Calculated properties

amorphous Ga-Zn-O with Ga:Zn = 2:1, Ga atom (bonded to 4 O; 3.51 Å from the defect) at an O vacancy holding one H (charge -1; as H on metal; the missing O was bonded to 3 Ga; nearest metals Ga at 1.5 Å, Ga at 2.0 Å, Zn at 2.7 Å, Ga at 2.8 Å and Zn at 3.4 Å) by LAK on r2SCAN geometries (remark: such values missed their lab check; a learned potential made the glass; metals trap two of the electrons) -> nuclear quadrupole coupling constant C_Q of ⁷¹Ga 20.4 MHz